Calculated properties

At the HSE06 on r2SCAN geometries level, an O atom (bonded to 3 Ga at 1.84 to 1.90 Å) in a-In–Ga–Zn–O with cation ratio In:Ga:Zn = 2:3:1 (non-defective cell, melt-quench realization 7) (remark: such values missed their lab check; a learned potential made the glass) shows an electric quadrupole coupling constant C_Q of the O-17 nucleus of 6.21 MHz.
According to BEEF-vdW on rev-vdW-DF2 geometries, an ordered monolayer of the sulfonic acid C18H38O3S (R-SO3H → RSO3* + H*, R = octadecyl, H* on a surface anion) on bare (101̄0)-oriented AlN surface (remark: not checked against measurements; a small difference, which magnifies errors) has a differential reaction energy per molecule from 2.59 to 3.24 molecules/nm² (negative = favorable) of -6.5 eV and a differential reaction energy per molecule from 3.24 to 4.32 molecules/nm² (negative = favorable) of -2.8 eV.
According to rev-vdW-DF2, HCOO on Ir(211) with 1.6 preadsorbed MeCp ligands per nm² (periodic surface cell of 1.82 square nanometres) (remark: this method missed its lab check on clean surfaces) has an energy of formation from H₂O(g), CH₄(g) and H₂(g) of 0.42 eV.
At the rev-vdW-DF2//r2SCAN+rVV10 level, the reaction Zr* + 4 F* + CH3OH(g) → Zr vacancy + ZrF3(OCH3)(g) + HF(g) at a top Zr atom (originally bonded to 6 F) on amorphous ZrF₄ model (in-plane supercell area: 1.39 nm2) (remark: r2SCAN+rVV10 missed its lab check on which materials etch; one site of one small amorphous model) shows an overall reaction energy per atom removed of 2.73 eV.
At the binary-encounter-Bethe (BEB) theory on G0W0 levels//ωB97X-D3(BJ) level, gaseous C2HCl3 (name: trichloroethylene) (remark: not checked against measurements) shows an ionization rate constant Kiz for Maxwellian electrons at Te = 2 eV of 2.9e-16 m³/s, an ionization rate constant Kiz for Maxwellian electrons at Te = 3 eV of 2.6e-15 m³/s, an ionization rate constant Kiz for Maxwellian electrons at Te = 5 eV of 1.8e-14 m³/s and an ionization rate constant Kiz for Maxwellian electrons at Te = 10 eV of 9.7e-14 m³/s.
At the rev-vdW-DF2 level, MoF₆ on Si-precovered Mo(321) (5.4 Si/nm²) (periodic surface cell of 1.11 square nanometres) (remark: this method missed its lab check on clean surfaces) shows an adsorption energy (negative values indicate binding) of -2.01 eV.
According to RPBE//r2SCAN+rVV10, the reaction MoO2Cl2 → MoO2Cl* + Cl* (dissociative adsorption) on GaN(101̄0) surface, no adsorbates or surface termination groups (0.99 nm² simulation cell) (remark: r2SCAN+rVV10 missed its lab check on barriers; a higher saddle may lie on the way; the saddle covers only a later part of the step; the saddle covers only part of the step; the saddle may be that of another motion) has an energy barrier of the reverse step of 0.32 eV.
According to DFT-r2SCAN, the recoil ejection of Si(CH3)3 from the surface of (101) face of α-cristobalite SiO₂ carrying 2.4 OTMS and 2.4 OH per nm² (center-of-mass impulse on Si(CH₃)₃ along the outward normal, with its Si atom 2.25 Å below the highest atom and 1 Si-O bond to the substrate, cell area 1.63 nm², T = 0 K) has a Si–O distance (bond to the surface, before recoil) of 1.66 angstrom, an average length of the Si-C bonds within the group before the kick of 1.86 angstrom, an average length of the C-H bonds within the group before the kick of 1.09 angstrom, a total Bader charge of the group before recoil of 0.87 e, an atoms-in-molecules (AIM) charge on the kicked Si before the impulse of 2.89 e and a mean Bader charge on the bonded O neighbors before the kick of -1.64 e.
According to RPBE + harmonic transition-state theory on rescaled rev-vdW-DF2 geometries and vibrations, carbon ingress at the Si/Ti-terminated (210) face of TiSi (axes b < c < a, 1.0 C atoms/nm², from its most stable site up to 2.15 Å deep to that 2.15 to 4.3 Å deep) (remark: not checked against measurements; a host atom moved far off its site) has a decadic logarithm of the 200 °C rate coefficient in s⁻¹ of -5.4, a decadic logarithm of the 300 °C rate coefficient in s⁻¹ of -2.2 and a decadic logarithm of the 400 °C rate coefficient in s⁻¹ of 0.0.
According to DFT-PBEsol, a 4-atom Au cluster on hydroxylated monoclinic HfO2(-111), with 2.3 terminal OH and 2.3 bridging OH per nm² (lowest form found, unreacted with the surface) (remark: the same calculation in r2SCAN+rVV10 missed its lab check) has a per-atom dissociation energy of the supported cluster into isolated adatoms of 1.56 eV, an energy to remove one atom from the cluster as an isolated adatom of 2.70 eV, an excess energy per atom relative to the bulk metal of 1.15 eV, a binding energy per atom relative to free atoms (positive = bound) of 2.58 eV and a binding energy relative to separate adsorbed clusters of 2 and 2 atoms (positive if bound) of 0.76 eV.
At the DFT-r2SCAN level, the oxygen vacancy with an added fluorine atom near the interface of Al₂O₃ deposited on GaN(0001) (a-Al₂O₃/GaN(0001) Ga-face, interface 1, 1.1 Å into the a-Al₂O₃) (remark: one site in one model; one charge is only metastable; its depth differs with its charge; the same calculation in HSE06 missed its lab check) shows a thermodynamic charge transition level ε(0/-1) referenced to the GaN valence band maximum of 2.54 eV.
According to HSE06 on r2SCAN+rVV10 geometries, Y/P co-substituted HfO₂ (monoclinic, P21/c) with cation fractions of 3.12% and 3.12%, respectively (fully relaxed Hf₃₀YPO₆₄ supercell, one special quasi-random structure) (remark: not checked against measurements) has a ΔE relative to the polar Pca2_1 phase of -68.5 meV per formula unit.
At the r2SCAN+rVV10 level, the band of the symmetric N-H stretch of hydrogen-bonded NH2 bonded to Hf and Si (one mode per cell) at the reacting site before the step N-H* + N-HfCl3* → (N)2HfCl2* + HCl (earlier: HfCl4 binds at N-H and loses Cl as HCl) on (0001) face of beta-Si₃N₄ carrying 6.0 NH₂ sites and 6.0 NH sites per nm² (slab model with a cell area of 1.5 nm²) (remark: such values missed their lab check in r2SCAN+rVV10) shows an ω_harm of 3378 cm^-1 and a harmonic freq. (deuterated, H → D) of 2446 cm^-1.
At the DFT-r2SCAN level, cleavage through a sheet of Ga on Ru sites in the (0001) plane of Ru in P63/mmc (3.95 Ga per nm² or 1 per 4 primitive cells of the plane, neutral cell, cut between atomic planes 2.13 Å apart, with Ga on the relaxed surface after cleaving) (remark: r2SCAN probably overstates the clean faces' magnetism) shows a work function Φ (of the face with Ga) of 4.8 eV.
According to LAK on r2SCAN geometries, an O atom (bonded to 2 In and 1 Ga; 3.68 Å from the defect) at an O vacancy holding one H (charge -1; as H on metal; the missing O was bonded to 3 In and 1 Ga; nearest metals In at 1.8 Å, Ga at 1.9 Å, In at 2.4 Å, In at 2.8 Å and In at 3.4 Å) in a-In–Ga–Zn–O with cation ratio In:Ga:Zn = 10:1:1 (remark: such values missed their lab check; a learned potential made the glass; it may ionize in a larger cell; metals trap two of the electrons, and in HSE06 such forms are almost never as stable as charge +1) has an electric quadrupole coupling constant C_Q of the O-17 nucleus of 4.97 MHz.
At the PBEsol ΔSCF on r2SCAN+rVV10 geometries level, a C atom (bonded to 2 H, C and Al, and to W of the surface; C-C 1.53 Å, C-Al 1.99 Å, C-surface W 2.77 Å; one of 2 alike) of intact adsorbed AlEt3 on bare W(110) surface (adsorbed at an areal density of 0.88/nm²) (remark: its lab check passed, but had no case like this; at best metastable, as a reacted form is lower) shows a C 1s core-level binding energy relative to EF (calibrated against one experimental peak) of 283.67 eV.